First-principles data

diffusion of the interstitial O along the (110) twin boundary in MnP-type NiSi | PBEsol (remark: not checked against measurements; some host atoms leave their sites in the lowest form) | defect segregation energy, E_seg, from the NiSi bulk to the boundary (negative for attraction): -0.68 eV